Computed values

- VNiSi [#194]: r2SCAN meta-GGA cell parameter a 3.967 angstrom, cell length c 5.199 angstrom, theoretical density 6.456 g cm⁻³, average nearest-neighbor distance 2.393 angstrom, mean nearest-neighbour (NN) distance of nickel for a coordination number of 3 2.290 angstrom
- Y2RuZnB [#123]: HSE06 hybrid DFT near-Fermi-level density of states (DOS, window half-width ≈ 0.4 eV) 0.458 states/eV per atom
- Nb2PB [P63/mmc]: PET-OMat-S (machine-learned potential) bulk elastic modulus 194 GPa
- Ca2ZnCdP2 [Cm], 1 + 1 superlattice: HSE06 hybrid DFT E_form -0.8 eV/atom
- NdHg [Pm-3m]: DFT-LDA near-Fermi-level density of states (DOS, window half-width ≈ 0.4 eV) 2.498 states/eV per atom, near-EF spin polarization 75.50 %, maximum local spin moment 3.816 μB
- MnCuCo4Sn2 [#123], 2:2 superlattice: vdW-DF2 magnetic moment 0.8 Bohr magnetons per atom
- SrMgCu2 [#123]: PBEsol+D3 near-Fermi-level density of states (DOS, window half-width ≈ 0.4 eV) 0.449 states/eV per atom
- Gd2Ir3Rh3C2 [#166], 1:1 superlattice: PBEsol+DMFT (remark: doubtful: differences from other cells or methods may come from unequal k-meshes, smearings or other settings) quasiparticle mass enhancement factor m*/mb 1.058
- AuCuAgS2 [#123], 1:1 superlattice: WC near-Fermi-level density of states (DOS, window half-width ≈ 0.4 eV) 0.214 states/eV per atom
- CoSnPb [#127], 1:1 superlattice: SevenNet-0 (machine-learned potential) E_form 0.0 eV/atom
- Li2RuIrNi2Ga2 [#115], 1:1 superlattice: HSE06 hybrid DFT (remark: doubtful: it includes the strain energy of another functional's geometry) E_form -0.3 eV/atom
- NbAsP [#8]: GGA-PBEsol E_form -0.7 eV/atom
- BaSrCu6Si2 [#115], 1:1 superlattice: GGA-PBEsol computed band-gap energy 0.0 eV
- Pd3Sn [#59]: r2SCAN meta-GGA E_form -0.5 eV/atom
- Zn2SeS [#115], 2:2 superlattice: GGA-PBEsol conduction-band effective mass 0.13 m₀
- TaMoVCrC2 [Pm], 1 + 1 superlattice: PET-OMat-S (machine-learned potential) Debye temperature from elastic constants 527.9 K
- V4InGaC2 [P-6m2], 1 + 1 superlattice: PBEsol+SOC near-Fermi-level density of states (DOS, window half-width ≈ 0.4 eV) 0.625 states/eV per atom
- WBC [#10], 1:1 superlattice: PET-OMAD-S (machine-learned potential) Voigt–Reuss–Hill shear modulus 254.1 GPa, VRH-averaged elastic modulus E 617.3 GPa, Poisson's ratio (Voigt–Reuss–Hill average) 0.215, longitudinal sound velocity vl (polycrystalline) 7.355 km s⁻¹, polycrystalline transverse sound velocity 4.434 km s⁻¹, Debye temperature from elastic constants 705.6 K
- CuAl [Pm-3m]: HSE06 hybrid DFT near-Fermi-level density of states (DOS, window half-width ≈ 0.4 eV) 0.272 states/eV per atom
- YNi4In [#216]: PET-OMat-S (machine-learned potential) bulk elastic modulus 130 GPa
- HfZrAl3 [#9], 2:2 superlattice: r2SCAN meta-GGA atomic volume 18 Å³ per atom
- Pt3PdCoNiGe6 [#6]: GGA-PBEsol atomic volume 15 Å³ per atom
- LaAsTe [#62]: r2SCAN meta-GGA E_form -1.5 eV/atom
- SrCaVO3 [P2/m], 1 + 1 superlattice: GGA-PBEsol (remark: not the ground state) atomic volume 13 Å³ per atom